| Crystal | Space group | Method | Density [g/cm³] | Energy above competing phases [meV/atom] | Cohesive energy [eV/atom] |
|---|---|---|---|---|---|
| LaMo2SbO9 | C2/c | r2SCAN | 4.45 | -5 | 5.72 |